SiI₄/α-Al₂O₃(0001) (clean surface), coverage 0.73 per nm², intact / r2SCAN+rVV10 (remark: not checked against measurements; at best metastable, as a reacted form is lower in r2SCAN+rVV10) / energy of adsorption, negative when adsorption is favorable -1.06 eV
BMe3 adsorbed on bare Si(100), with buckled dimers (p(2×2)), coverage 0.85 per nm², intact / rev-vdW-DF2//r2SCAN+rVV10 (remark: the same calculation in r2SCAN+rVV10 missed its lab check; at best metastable, as a reacted form is lower in r2SCAN+rVV10) / energy of adsorption, negative when adsorption is favorable -0.64 eV
HfCp2Me2 adsorbed on α-cristobalite SiO2(101) with 4.9 single silanols per nm², coverage 0.61 per nm², intact / rev-vdW-DF2//r2SCAN+rVV10 (remark: the same calculation in r2SCAN+rVV10 missed its lab check) / energy of adsorption, negative when adsorption is favorable -0.73 eV
SiMe3(NEt2) adsorbed on bare Ru(0001), coverage 0.99 per nm², intact / r2SCAN+rVV10 (remark: this method missed its lab check) / energy of adsorption, negative when adsorption is favorable -1.35 eV